Simulation summary

| compound | case | functional | ionisation energy [eV] |
|---|---|---|---|
| InSe | 2D sheet, bilayer, 180° twist, Se on top of Se | PBE+D3(BJ) | 5.74 |